Computed values

(11-20)-oriented ordered In0.5Ga0.5N surface (space group P3m1), 5.0 Å thin film / GGA-PBEsol / ionization energy: 5.34 eV
alpha-MoSi2 (space group I4/mmm) / vdW-DF-C09 / formation energy: -0.54 eV per atom; vs measured: formation enthalpy -132 kJ/mol